DFT results

At the r2SCAN meta-GGA level, BaIn4Sn2 (space group P42/mnm) shows a Ba 5p orbital occupancy per atom of 6.0, a Ba 5p-band center vs. EF (occupied states) of -14.47 eV, an In 5s orbital occupancy per atom of 1.3, an In 5s-band center vs. EF (occupied states) of -4.84 eV, an In 5p orbital occupancy per atom of 1.8 and an In 5p-band center vs. EF (occupied states) of -3.68 eV.

According to r2SCAN meta-GGA, Al₇PdSr₂ (space group P-4m2) has a shear modulus of 31.2 GPa, a Young's modulus of 80.6 GPa, a lateral contraction ratio ν of 0.29, a calculated density of 3.64 g cm⁻³, a bulk modulus B of 63.7 GPa and a universal elastic anisotropy index of 0.06.

At the r2SCAN meta-GGA level, GaGe₄Pt₃Sr₂ (space group P-4m2) shows a Pt 5d orbital occupancy per atom of 9.1, a Pt 5d-band center vs. EF (occupied states) of -3.69 eV, a Ga 4s orbital occupancy per atom of 1.2, a Ga 4s-band center vs. EF (occupied states) of -6.64 eV, a Ga 4p orbital occupancy per atom of 2.2 and a Ga 4p-band center vs. EF (occupied states) of -4.24 eV.

At the r2SCAN meta-GGA level, Ti3VS6 (space group P-31c) shows an enthalpy of formation of -1.6 eV atom⁻¹.

At the HSE06 hybrid DFT level, AgF₆Sr (space group P-1) shows a maximum absolute site-projected moment within Ag spheres of 0.38 μB and a maximum absolute site-projected moment within F spheres of 0.23 μB.

According to HSE06 hybrid DFT, Br₂CsRb (space group P4/mmm) has a calculated band gap of 5.4 eV.

At the r2SCAN meta-GGA level, NbSi₄V (space group P2) shows a Nb 4d orbital occupancy per atom of 4.7, a Nb 4d-band center vs. EF (occupied states) of -3.02 eV, a V 3d orbital occupancy per atom of 4.2, a V 3d-band center vs. EF (occupied states) of -2.01 eV, a Si 3p orbital occupancy per atom of 2.7 and a Si 3p-band center vs. EF (occupied states) of -4.48 eV.

According to r2SCAN meta-GGA, CaSr₅Zn₆ (space group Cmmm) has a B0 of 30 GPa.

At the r2SCAN meta-GGA level, Be3(AsO4)2·2H2O (space group C2/c) shows a closest H–O contact distance of 0.97 Å, a closest Be–O contact distance of 1.59 Å and a closest As–O contact distance of 1.67 Å.

At the r2SCAN meta-GGA level, Ti4VN4 (space group I4/m) shows a plasma energy of 3.51 eV, an rms Fermi velocity ⟨v_F²⟩^(1/2) of 3.71 ×10⁵ m/s, a resistivity–mean free path product (ρλ) of 15.9 ×10⁻¹⁶ Ω m², an ωp,min of 3.50 eV, a Drude plasma energy (maximum over directions) of 3.51 eV and a ρλ product along the best axis of 15.7 ×10⁻¹⁶ Ω m².

According to r2SCAN meta-GGA, BaGa2TiO6 (space group C2/c) has an effective mass of electrons of 0.69 m₀.

According to r2SCAN+rVV10, GaSe₂ (space group P1) has a second-order elastic constant C24 of -6.3 GPa, a second-order elastic constant C25 of -2.6 GPa, a second-order elastic constant C26 of -7.2 GPa, a second-order elastic constant C34 of 4.3 GPa, a second-order elastic constant C35 of -15.8 GPa and a second-order elastic constant C36 of -0.5 GPa.

According to r2SCAN meta-GGA, Pd4AlSb (space group Pnma) has a mean atomic volume of 16 A^3/atom.

According to r2SCAN+rVV10, Sb₂Se₄Sr (space group Cmcm) has an electron density-of-states effective mass of 0.18 m₀, an effective density of states for electrons at T = 300 K of 2e+18 per cm³, an energy separation to the next conduction band of 0.13 eV, a valence-band hole effective mass of 0.39 m₀, a mdh* of 0.61 m₀ and a Nv at 300 K of 1.2e+19 per cm³.

At the r2SCAN meta-GGA level, HfMg₂O₄ (space group C2/m) shows an average Bader charge of Mg of 1.75 e, an average Bader charge of Hf of 2.72 e and an average Bader charge of O of -1.55 e.

According to r2SCAN meta-GGA, AsCu₂Ge₂P₃ (space group C2) has a plasma energy of 4.13 eV, an rms Fermi velocity ⟨v_F²⟩^(1/2) of 5.00 ×10⁵ m/s, a resistivity–mean free path product (ρλ) of 16.2 ×10⁻¹⁶ Ω m², an ωp,min of 4.04 eV, a Drude plasma energy (maximum over directions) of 4.23 eV and a ρλ product along the best axis of 15.8 ×10⁻¹⁶ Ω m².